Crystal  Space group  Case  Functional  Remark  Result
Al5 As2 N3  Cm  -  MACE-MPA-0 (machine-learned potential)  doubtful: it relaxed to a cell whose proportions differ from the given one's by over 8%  bulk modulus B 130 GPa
Cu1 Na2 O2 Rb1  I4/mmm  lattice fixed to that of CsNa₂CuO₂  GAM  -  calculated band-gap energy 1.24 eV